Computed values

* Mn2Fe4HgGe (space group R-3m): GGA-PBE (remark: not the ground state) density of states within about 0.2 eV of the Fermi energy 1.419 states/eV per atom, spin polarization P close to the Fermi level -8.90 %, maximum spin magnetic moment on a single atom 2.101 μ_B
* tetragonal PZT 50/50 (space group No. 99), +2.4% biaxial (001) strain at constant perpendicular cell length: SevenNet-l3i5 (machine-learned potential) strain energy 13.34 meV/atom, mean biaxial stress (tension positive) 5.856 GPa
* tetragonal CHf$_2$Si (space group No. 123): r²SCAN bulk modulus B 161 GPa
* beta-nickel hydride: AM05 volume 6.2 Å^3/atom